Calculated properties

| formula | space group | case | functional | remark | result |
|---|---|---|---|---|---|
| MgCl2/Bi2Te3 vdW heterojunction | - | - | r2SCAN+rVV10 | - | binding energy per unit area 9.74 meV Å⁻²; interlayer distance 3.65 Å; interfacial dipole -0.0820 eV |
| hexagonal AlN(11-20) covered by c-BN(110) | - | - | r2SCAN+rVV10 with HSE06 band edges | - | valence band offset E_v(BN) − E_v(AlN) 0.0570 eV; conduction band offset E_c(BN) − E_c(AlN) 0.205 eV |
| amorphous Al0.9Ho0.1O1.5 on GaN | - | - | r2SCAN with hybrid band edges | a learned potential made the glass; this method failed a lab check: barrier for electrons; 4f levels left out | ΔE_c (barrier for electrons) 2.44 eV |
| rhombohedral MoS2(0001)/tetragonal ThOS(001) | - | - | r2SCAN+rVV10 | - | ideal work of separation 0.307 J m⁻²; minimum distance across the interface d_min 3.39 Å; interfacial dipole 0.0473 eV |
| P42/mnm MgF2(100) on R-3c ZnCO3(10-14) | - | - | r2SCAN+rVV10 with HSE06 band edges | - | valence band offset E_v(MgF2) − E_v(ZnCO3) -2.97 eV; conduction band offset E_c(MgF2) − E_c(ZnCO3) 0.818 eV |
| P-43m Cu3TaTe4(100) on I-42m Cu2HgSiTe4(001) | - | - | r2SCAN+rVV10 with HSE06 band edges | - | valence band offset E_v(Cu3TaTe4) − E_v(Cu2HgSiTe4) -0.445 eV; conduction band offset E_c(Cu3TaTe4) − E_c(Cu2HgSiTe4) 0.494 eV |
| trigonal InSiTe3(0001)/β-Ba2TiO4(010) | - | - | r2SCAN+rVV10 | - | ideal work of separation 0.255 J m⁻²; minimum distance across the interface d_min 3.05 Å; interfacial dipole 0.504 eV |
| Fm-3m Pt(111) on Pnma GaO2H(100) | - | - | r2SCAN+rVV10 | this method failed a lab check: work of separation | ideal work of separation 0.564 J m⁻² |
| rhombohedral AgScO2(01-12) covered by cubic OsSi(100) | - | - | r2SCAN+rVV10 with HSE06 band edges | - | valence band offset E_v(OsSi) − E_v(AgScO2) 1.96 eV; conduction band offset E_c(OsSi) − E_c(AgScO2) -0.765 eV |
| F-43m AlP(100) on Fd-3m La2Sn2O7(100) | - | - | r2SCAN+rVV10 | - | minimum distance across the interface d_min 1.80 Å |
| P42/nmc ZrO2(100) on I4/mmm Ba2HfS4(001), fit 2 | - | - | r2SCAN+rVV10 with HSE06 band edges | - | valence band offset E_v(ZrO2) − E_v(Ba2HfS4) -2.02 eV; conduction band offset E_c(ZrO2) − E_c(Ba2HfS4) 2.05 eV |
| orthorhombic Ga2InN3 | Cmc21, #36 | - | HSE06 | - | HSE06 minimum same-k energy spacing from the lowest conduction band to the next near the conduction band minimum (up to 5 eV) 2.64 eV |
| fcc Cu(100)/tetragonal Sr2TiO4(001) | - | - | r2SCAN+rVV10 | this method failed a lab check: work of separation | ideal work of separation 0.935 J m⁻² |
| cubic BC4CuN4 | P-43m, #215 | (211) surface | r²SCAN | - | E_surf 0.39 J m⁻² |
| Mo(110) on Ti-ended Ti2GaC(0001) (211 MAX structure) | - | - | r2SCAN+rVV10 | - | ideal work of separation 4.97 J m⁻²; work of adhesion (capped at twice the metal surface energy) 4.97 J m⁻²; Young–Dupré contact angle 61.7 °; interfacial distance 2.43 Å |
| cubic RuAl(100)/orthorhombic Rb2P3(111) | - | - | r2SCAN+rVV10 | - | minimum distance across the interface d_min 2.23 Å; interfacial dipole 2.74 eV |